Calculated properties

Li$_{16}$Ta$_{2}$ON$_{8}$ (space group R$\bar{3}$), p-type transport | HSE06+SOC | Seebeck coefficient at 600 K and a carrier concentration of 1e+18 cm⁻³ 818 μV K⁻¹ | Seebeck coefficient at 600 K and a carrier concentration of 1e+19 cm⁻³ 619 μV K⁻¹ | Seebeck coefficient at 600 K and a carrier concentration of 1e+20 cm⁻³ 421 μV K⁻¹ | Seebeck coefficient at 600 K and a carrier concentration of 1e+21 cm⁻³ 222 μV K⁻¹
AgAlSiS4 (space group I-4), holes | r2SCAN+SOC | Seebeck coefficient at 600 K and a carrier concentration of 1e+18 cm⁻³ 791 μV K⁻¹ | Seebeck coefficient at 600 K and a carrier concentration of 1e+19 cm⁻³ 592 μV K⁻¹ | Seebeck coefficient at 600 K and a carrier concentration of 1e+20 cm⁻³ 395 μV K⁻¹ | Seebeck coefficient at 600 K and a carrier concentration of 1e+21 cm⁻³ 199 μV K⁻¹
CuAu-ordered copper indium sulfide (space group P$\bar{4}$m2), conduction-band electrons | HSE06+SOC | Seebeck coefficient at 600 K and a carrier concentration of 1e+18 cm⁻³ -344 μV K⁻¹ | Seebeck coefficient at 600 K and a carrier concentration of 1e+19 cm⁻³ -164 μV K⁻¹ | Seebeck coefficient at 600 K and a carrier concentration of 1e+20 cm⁻³ -53 μV K⁻¹
perovskite zinc metagermanate (space group Pnma), conduction-band electrons | HSE06+SOC | Seebeck coefficient at 600 K and a carrier concentration of 1e+18 cm⁻³ -414 μV K⁻¹ | Seebeck coefficient at 600 K and a carrier concentration of 1e+19 cm⁻³ -223 μV K⁻¹ | Seebeck coefficient at 600 K and a carrier concentration of 1e+20 cm⁻³ -75 μV K⁻¹
BaTa$_{2}$O$_{3}$(PO$_{4}$)$_{2}$ (space group R$\bar{3}$m), p-type transport | HSE06+SOC | Seebeck coefficient at 600 K and a carrier concentration of 1e+18 cm⁻³ 795 μV K⁻¹ | Seebeck coefficient at 600 K and a carrier concentration of 1e+19 cm⁻³ 597 μV K⁻¹ | Seebeck coefficient at 600 K and a carrier concentration of 1e+20 cm⁻³ 398 μV K⁻¹ | Seebeck coefficient at 600 K and a carrier concentration of 1e+21 cm⁻³ 198 μV K⁻¹
2H-AgInO2 (space group P63/mmc), electrons | HSE06+SOC | Seebeck coefficient at 600 K and a carrier concentration of 1e+18 cm⁻³ -442 μV K⁻¹ | Seebeck coefficient at 600 K and a carrier concentration of 1e+19 cm⁻³ -249 μV K⁻¹ | Seebeck coefficient at 600 K and a carrier concentration of 1e+20 cm⁻³ -94 μV K⁻¹
Zn$_{2}$PdO$_{4}$ (space group Imma), conduction-band electrons | r2SCAN+SOC (remark: The undoped crystal's own electrons and holes change the coefficient by 10 μV/K or more up to 10¹⁸ per cm³ at 300 K, up to 10¹⁹ at 600 K and up to 10²⁰ at 900 K, and the second set's often at heavier doping and lower temperature too. Those values hang on the gap, and on giving electrons and holes the same relaxation time. r2SCAN usually makes a gap too narrow. HSE06 gives these bands a gap of 1.53 eV) | Seebeck coefficient at 600 K and a carrier concentration of 1e+18 cm⁻³ -186 μV K⁻¹ | Seebeck coefficient at 600 K and a carrier concentration of 1e+19 cm⁻³ -280 μV K⁻¹ | Seebeck coefficient at 600 K and a carrier concentration of 1e+20 cm⁻³ -255 μV K⁻¹ | Seebeck coefficient at 600 K and a carrier concentration of 1e+21 cm⁻³ -123 μV K⁻¹
Al4GeS7 (space group Pmn21), electrons | HSE06+SOC | Seebeck coefficient at 600 K and a carrier concentration of 1e+18 cm⁻³ -673 μV K⁻¹ | Seebeck coefficient at 600 K and a carrier concentration of 1e+19 cm⁻³ -476 μV K⁻¹ | Seebeck coefficient at 600 K and a carrier concentration of 1e+20 cm⁻³ -283 μV K⁻¹ | Seebeck coefficient at 600 K and a carrier concentration of 1e+21 cm⁻³ -116 μV K⁻¹
Ca2Ag3TaO6 (space group C2/m), electrons | r2SCAN+SOC | Seebeck coefficient at 600 K and a carrier concentration of 1e+18 cm⁻³ -535 μV K⁻¹ | Seebeck coefficient at 600 K and a carrier concentration of 1e+19 cm⁻³ -339 μV K⁻¹ | Seebeck coefficient at 600 K and a carrier concentration of 1e+20 cm⁻³ -158 μV K⁻¹ | Seebeck coefficient at 600 K and a carrier concentration of 1e+21 cm⁻³ -54 μV K⁻¹
AgScP$_{2}$S$_{6}$ (space group P$\bar{3}$1c), conduction-band electrons | r2SCAN+SOC | Seebeck coefficient at 600 K and a carrier concentration of 1e+18 cm⁻³ -777 μV K⁻¹ | Seebeck coefficient at 600 K and a carrier concentration of 1e+19 cm⁻³ -579 μV K⁻¹ | Seebeck coefficient at 600 K and a carrier concentration of 1e+20 cm⁻³ -380 μV K⁻¹ | Seebeck coefficient at 600 K and a carrier concentration of 1e+21 cm⁻³ -176 μV K⁻¹
YScW$_{2}$N$_{6}$ (space group C2/c), p-type transport | r2SCAN+SOC | Seebeck coefficient at 600 K and a carrier concentration of 1e+18 cm⁻³ 662 μV K⁻¹ | Seebeck coefficient at 600 K and a carrier concentration of 1e+19 cm⁻³ 464 μV K⁻¹ | Seebeck coefficient at 600 K and a carrier concentration of 1e+20 cm⁻³ 272 μV K⁻¹ | Seebeck coefficient at 600 K and a carrier concentration of 1e+21 cm⁻³ 114 μV K⁻¹
Mg$_{3}$In$_{2}$F$_{8}$ (space group C2/m), p-type transport | HSE06+SOC | Seebeck coefficient at 600 K and a carrier concentration of 1e+18 cm⁻³ 658 μV K⁻¹ | Seebeck coefficient at 600 K and a carrier concentration of 1e+19 cm⁻³ 460 μV K⁻¹ | Seebeck coefficient at 600 K and a carrier concentration of 1e+20 cm⁻³ 264 μV K⁻¹ | Seebeck coefficient at 600 K and a carrier concentration of 1e+21 cm⁻³ 88 μV K⁻¹
thorium tritelluride (ThTe$_{3}$) (space group P2$_{1}$/m), conduction-band electrons | r2SCAN+SOC (remark: The undoped crystal's own electrons and holes change the coefficient by 10 μV/K or more up to 10¹⁸ per cm³ at 600 K and up to 10¹⁹ at 900 K, and the second set's often at heavier doping and lower temperature too. Those values hang on the gap, and on giving electrons and holes the same relaxation time. r2SCAN usually makes a gap too narrow. HSE06 gives these bands a gap of 0.76 eV) | Seebeck coefficient at 600 K and a carrier concentration of 1e+18 cm⁻³ -485 μV K⁻¹ | Seebeck coefficient at 600 K and a carrier concentration of 1e+19 cm⁻³ -440 μV K⁻¹ | Seebeck coefficient at 600 K and a carrier concentration of 1e+20 cm⁻³ -249 μV K⁻¹ | Seebeck coefficient at 600 K and a carrier concentration of 1e+21 cm⁻³ -85 μV K⁻¹
Ba$_{2}$ZnBiAs (space group P2$_{1}$/m), conduction-band electrons | HSE06+SOC | Seebeck coefficient at 600 K and a carrier concentration of 1e+18 cm⁻³ -573 μV K⁻¹ | Seebeck coefficient at 600 K and a carrier concentration of 1e+19 cm⁻³ -456 μV K⁻¹ | Seebeck coefficient at 600 K and a carrier concentration of 1e+20 cm⁻³ -263 μV K⁻¹ | Seebeck coefficient at 600 K and a carrier concentration of 1e+21 cm⁻³ -96 μV K⁻¹
Ba$_{2}$Mg$_{3}$H$_{10}$ (space group C2/m), p-type transport | HSE06+SOC | Seebeck coefficient at 600 K and a carrier concentration of 1e+18 cm⁻³ 725 μV K⁻¹ | Seebeck coefficient at 600 K and a carrier concentration of 1e+19 cm⁻³ 527 μV K⁻¹ | Seebeck coefficient at 600 K and a carrier concentration of 1e+20 cm⁻³ 329 μV K⁻¹ | Seebeck coefficient at 600 K and a carrier concentration of 1e+21 cm⁻³ 135 μV K⁻¹
C$_{2}$H$_{5}$KN$_{3}$O$_{3}$PS$_{2}$ (space group P$\bar{1}$), p-type transport | r2SCAN+SOC (remark: The holes are so heavy that they may hop rather than move in bands, which the calculation assumes) | Seebeck coefficient at 600 K and a carrier concentration of 1e+18 cm⁻³ 747 μV K⁻¹ | Seebeck coefficient at 600 K and a carrier concentration of 1e+19 cm⁻³ 549 μV K⁻¹ | Seebeck coefficient at 600 K and a carrier concentration of 1e+20 cm⁻³ 350 μV K⁻¹ | Seebeck coefficient at 600 K and a carrier concentration of 1e+21 cm⁻³ 146 μV K⁻¹
PdP$_{2}$O$_{6}$ (space group Pmna), conduction-band electrons | r2SCAN+SOC (remark: The electrons are so heavy that they may hop rather than move in bands, which the calculation assumes) | Seebeck coefficient at 600 K and a carrier concentration of 1e+18 cm⁻³ -795 μV K⁻¹ | Seebeck coefficient at 600 K and a carrier concentration of 1e+19 cm⁻³ -597 μV K⁻¹ | Seebeck coefficient at 600 K and a carrier concentration of 1e+20 cm⁻³ -398 μV K⁻¹ | Seebeck coefficient at 600 K and a carrier concentration of 1e+21 cm⁻³ -198 μV K⁻¹
half-Heusler TaPtGa, p-type transport | HSE06+SOC | Seebeck coefficient at 600 K and a carrier concentration of 1e+18 cm⁻³ 678 μV K⁻¹ | Seebeck coefficient at 600 K and a carrier concentration of 1e+19 cm⁻³ 480 μV K⁻¹ | Seebeck coefficient at 600 K and a carrier concentration of 1e+20 cm⁻³ 286 μV K⁻¹ | Seebeck coefficient at 600 K and a carrier concentration of 1e+21 cm⁻³ 125 μV K⁻¹
CdSiAsP (space group Cc), conduction-band electrons | HSE06+SOC | Seebeck coefficient at 600 K and a carrier concentration of 1e+18 cm⁻³ -469 μV K⁻¹ | Seebeck coefficient at 600 K and a carrier concentration of 1e+19 cm⁻³ -277 μV K⁻¹ | Seebeck coefficient at 600 K and a carrier concentration of 1e+20 cm⁻³ -140 μV K⁻¹ | Seebeck coefficient at 600 K and a carrier concentration of 1e+21 cm⁻³ -80 μV K⁻¹
fluorapatite (calcium fluoride phosphate), p-type transport | r2SCAN+SOC (remark: The holes are so heavy that they may hop rather than move in bands, which the calculation assumes) | Seebeck coefficient at 600 K and a carrier concentration of 1e+18 cm⁻³ 811 μV K⁻¹ | Seebeck coefficient at 600 K and a carrier concentration of 1e+19 cm⁻³ 613 μV K⁻¹ | Seebeck coefficient at 600 K and a carrier concentration of 1e+20 cm⁻³ 415 μV K⁻¹ | Seebeck coefficient at 600 K and a carrier concentration of 1e+21 cm⁻³ 220 μV K⁻¹
BiMgTeO$_{6}$ (space group P$\bar{3}$1c), conduction-band electrons | HSE06+SOC | Seebeck coefficient at 600 K and a carrier concentration of 1e+18 cm⁻³ 5 μV K⁻¹ | Seebeck coefficient at 600 K and a carrier concentration of 1e+19 cm⁻³ 5 μV K⁻¹ | Seebeck coefficient at 600 K and a carrier concentration of 1e+20 cm⁻³ 4 μV K⁻¹ | Seebeck coefficient at 600 K and a carrier concentration of 1e+21 cm⁻³ -10 μV K⁻¹
MgGa$_{2}$TeO$_{6}$ (space group C2/c), p-type transport | HSE06+SOC | Seebeck coefficient at 600 K and a carrier concentration of 1e+18 cm⁻³ 809 μV K⁻¹ | Seebeck coefficient at 600 K and a carrier concentration of 1e+19 cm⁻³ 610 μV K⁻¹ | Seebeck coefficient at 600 K and a carrier concentration of 1e+20 cm⁻³ 412 μV K⁻¹ | Seebeck coefficient at 600 K and a carrier concentration of 1e+21 cm⁻³ 213 μV K⁻¹
Mg2CdO3 (space group Cc), electrons | r2SCAN+SOC | Seebeck coefficient at 600 K and a carrier concentration of 1e+18 cm⁻³ -437 μV K⁻¹ | Seebeck coefficient at 600 K and a carrier concentration of 1e+19 cm⁻³ -245 μV K⁻¹ | Seebeck coefficient at 600 K and a carrier concentration of 1e+20 cm⁻³ -89 μV K⁻¹
CuTaO$_{3}$ (space group R$\bar{3}$), conduction-band electrons | HSE06+SOC | Seebeck coefficient at 600 K and a carrier concentration of 1e+18 cm⁻³ -811 μV K⁻¹ | Seebeck coefficient at 600 K and a carrier concentration of 1e+19 cm⁻³ -613 μV K⁻¹ | Seebeck coefficient at 600 K and a carrier concentration of 1e+20 cm⁻³ -414 μV K⁻¹ | Seebeck coefficient at 600 K and a carrier concentration of 1e+21 cm⁻³ -215 μV K⁻¹